- InGaZnO4 (amorphous, quench rate = 3 K/ps), O atom (neighbours Ga at 1.87 Å (which has 4 O), Ga at 1.95 Å (5 O), In at 2.14 Å (5 O); 2.82 Å from the defect) at an O vacancy (charge +1; the missing O was bonded to 2 In and 1 Zn; nearest metals In at 2.0 Å, In at 2.1 Å, Zn at 2.1 Å, Ga at 2.9 Å and Zn at 3.4 Å): r2SCAN (remark: not checked against measurements; a learned potential made the glass; this form is never the stable one in HSE06) ¹⁷O isotropic hyperfine coupling constant -83.0 MHz, smallest-magnitude ¹⁷O A-tensor principal component -68.0 MHz, principal ¹⁷O hyperfine coupling constant of intermediate magnitude -69.0 MHz, largest-magnitude principal value of the ¹⁷O hyperfine tensor -111 MHz